{"formula": "bare tetragonal W2N(001), of the β-Mo2N type versus methylated amorphous SiO2 (a model of SiOCH), with 2.8 Si-CH3 and 1.4 OH per nm²", "case": "initial uptake of bis(ethylcyclopentadienyl)ruthenium with no inhibitor, precursor at 10 Pa", "xc": "transition-state theory on rev-vdW-DF2//r²SCAN+rVV10 (no better than guessing on published processes)", "remark": "this method missed its lab check on sticking probabilities; first steps on ideal surfaces, not a film's selectivity; one patch of a glass that a learned potential made; the slab has a lower form; the slab may have a lower form; this approach missed its lab check on selectivity; uptake on SiOCH may be too high; uptake on W2N(001) may be too high", "decimal log of the ratio of uptake rates on W2N(001) and on SiOCH at 250 °C": 17.8, "decimal log of the ratio of uptake rates on W2N(001) and on SiOCH at 350 °C": 15.0}